DFT-PBEsol gives rhombohedral Ca2IN in R-3m, no. 166 (-3% [11-20] uniaxial strain) a calculated band gap of 1.98 eV. DFT-PBE predicts that trigonal zinc tin nitride in P3m1, no. 156 has a volume of 14.1 Å³/atom.